the reaction HCOOH* → HCOO* + H* on Mo(110) precovered with 5.3 Br per nm², 1.12 nm² cell
functional: harmonic transition-state theory on optB88-vdW//rev-vdW-DF2
remark: the same calculation in rev-vdW-DF2 missed its lab check on clean surfaces' barriers; the layer rearranges into a higher form than its reference, and a lower one may exist
decadic logarithm of the forward rate coefficient in s⁻¹ at 200 °C: 10.5
decadic logarithm of the forward rate coefficient in s⁻¹ at 300 °C: 11.2
decadic logarithm of the forward rate coefficient in s⁻¹ at 400 °C: 11.6
log10 of the reverse rate constant in s⁻¹ at 300 °C, per site at unit coverages: 0.3

breakdown of RuH(PF₂)₂ already adsorbed on ruthenium (0001) into RuH(PF₂)* and PF₂*
functional: harmonic transition-state theory on r²SCAN+rVV10//rev-vdW-DF2
remark: the same calculation in rev-vdW-DF2 missed its lab check on barriers; an earlier saddle may be higher
decadic logarithm of the forward rate coefficient in s⁻¹ at 200 °C: 7.5
decadic logarithm of the forward rate coefficient in s⁻¹ at 300 °C: 8.3
decadic logarithm of the forward rate coefficient in s⁻¹ at 400 °C: 8.9
log10 of the reverse rate constant in s⁻¹ at 300 °C, per site at unit coverages: 7.9

HCN(a) → CN(a) + H(a) on the Rh(111) facet
functional: harmonic transition-state theory on rev-vdW-DF2
remark: this method missed its lab check on barriers
decadic logarithm of the forward rate coefficient in s⁻¹ at 200 °C: 6.1
decadic logarithm of the forward rate coefficient in s⁻¹ at 300 °C: 7.5
decadic logarithm of the forward rate coefficient in s⁻¹ at 400 °C: 8.5
log10 of the reverse rate constant in s⁻¹ at 300 °C, per site at unit coverages: 6.1
log10 of the reactive sticking coefficient at 300 °C: 0.0

CH₂CH₂I(a) → C₂H₄(a) + I(a) on the Ir(111) facet
functional: harmonic transition-state theory on RPBE//rev-vdW-DF2
decadic logarithm of the forward rate coefficient in s⁻¹ at 200 °C: 12.3
decadic logarithm of the forward rate coefficient in s⁻¹ at 300 °C: 12.5
decadic logarithm of the forward rate coefficient in s⁻¹ at 400 °C: 12.7
log10 of the reverse rate constant in s⁻¹ at 300 °C, per site at unit coverages: 0.9

reaction SiI* → I* + Si* on Si/Ti-terminated C54-TiSi2(131) (axes a < b < c)
functional: harmonic transition-state theory on optB88-vdW//rev-vdW-DF2
remark: the same calculation in rev-vdW-DF2 missed its lab check on barriers; the surface itself rearranges
decadic logarithm of the forward rate coefficient in s⁻¹ at 200 °C: 10.1
decadic logarithm of the forward rate coefficient in s⁻¹ at 300 °C: 10.6
decadic logarithm of the forward rate coefficient in s⁻¹ at 400 °C: 11.0